1. V₃Se₄, isolated sheet: PW91 net magnetic moment μ 0.92 μ_B/atom
2. TiSSe, isolated sheet, +2.4% in-plane uniaxial strain perpendicular to the shortest lattice vector, other dimensions fixed: GFN1-xTB (tight binding) theoretical bandgap energy 0.20 eV
3. CsCl-type HgMn, uniaxial strain ε = +1% along [001]: PBEsol net magnetic moment μ 0.00 μ_B/atom
4. K3LiCr2O8 [P-3m1]: SevenNet-0 (machine-learned potential) VRH shear modulus G 8.80 GPa, aggregate Young's modulus Y (VRH) 24.19 GPa, c11 47.02 GPa, c12 32.41 GPa, c13 15.80 GPa, c33 67.80 GPa
5. ReRu9 [P-6m2]: LDA lattice constant a 2.684 angstrom, lattice parameter c 21.17 angstrom, calculated density 13.78 g cm⁻³, avg. NN distance rNN 2.619 angstrom
6. tetragonal CsO₂, biaxially strained by -1.2% in the (001) plane: PET-OMAD-S (machine-learned potential) lowest zone-center optical phonon frequency (negative if imaginary) 139.7 cm^-1
7. BAlAs₂ [P3̄m1, #164]: PBEsol average volume per atom 15.0 Å³ per atom
8. ordered Cd₀.₄Hg₀.₆Se₀.₄Te₀.₆ [Imm2, #44], biaxially strained by +1.5% in the (001) plane: PBEsol distance from selenium to the furthest atom in its first coordination sphere 2.706 angstrom, ε⊥ (normal to the (001) plane) -2.211 %
9. ordered AlSe₀.₇₅S₀.₂₅ [P3m1, #156], biaxially strained by -0.8% in the (0001) plane: PET-MAD-S 1.6+D3(BJ) (machine-learned potential) strain energy 1.248 meV atom⁻¹, mean in-plane stress σ∥ (positive = tensile) -1.052 GPa
10. anatase (TiO₂), biaxially strained by -3% in the (110) plane: r2SCAN+rVV10 theoretical direct gap Eg,dir 2.691 eV; vs expt.: unstrained TiO2 (anatase, I41/amd): smallest direct gap 3.5 eV
11. C [R3̄m, #166], uniaxial [112̄0] strain of +1%, laterally clamped: rVV10 avg. NN distance rNN 1.428 angstrom, distance from carbon to the closest atom in its first coordination shell 1.428 angstrom, distance from carbon to the furthest atom in its first coordination sphere 1.436 angstrom
12. LiAg₃Br₄ [C2/m, #12]: PW91 theoretical direct gap Eg,dir 1.237 eV
13. ordered Ga₀.₅Al₀.₅P₀.₇₅As₀.₂₅ [Amm2, #38], uniaxial strain ε = -1.2% along [010]: GFN1-xTB (tight binding) strain energy 0.917 meV atom⁻¹, longitudinal stress in uniaxial tension (+) or compression (−) -1.129 GPa
14. InBN₂ [P3m1, #156]: PBE electron effective mass m* 0.18 m0
15. VWO₅ [I4mm, #107]: MACE-MPA-0 (machine-learned potential) average volume per atom 17.5 Å³ per atom
16. ReNiP [Pnma, #62]: PBEsol (remark: doubtful: it includes the strain energy of another functional's geometry) formation enthalpy -0.33 eV per atom